DFT results

B2 MnZn [Pm3̄m, No. 221], +1.6% biaxial strain in the (001) plane | r2SCAN | calculated E_gap 0.0 eV
In2Ga4ScAlSe12 [P1] | GLLB-SC | calculated E_gap 1.3 eV
2H delafossite copper gallium oxide, -0.8% biaxial strain in the (0001) plane | HSE06+D3(BJ) | calculated E_gap 2.3 eV [lab value: unstrained CuGaO2 (phase not stated): optical gap 3.6 eV (direct absorption edge, at F and L points)]
rhombohedral AlBiO₃ (aluminum bismuth oxide) [R3̄, No. 148], -1.2% biaxial strain in the (0001) plane | HSE06@PBE | calculated E_gap 4.1 eV
rhombohedral Bi1 Sb1 Sn1 Te4 [R3m, No. 160] | r2SCAN+rVV10 (remark: doubtful: the gap is so narrow that the bands may be crossed or inverted) | calculated E_gap 0.1 eV
CsBa2AsCl2 [P-6m2] | HSE06@PBE | calculated E_gap 1.7 eV
tetragonal LaYSc₂O₆ (lanthanum yttrium scandium oxide) [P4/mmm, No. 123], on the lattice of LaYFe2O6 | PBE | calculated E_gap 2.5 eV
K2TaNbO6 [P4/mmm], +2.4% shear strain between [100] and [001] | HSE06@PBE | calculated E_gap 3.5 eV [lab value: unstrained KTa0.5Nb0.5O3 (alloy): band gap 3.6 eV]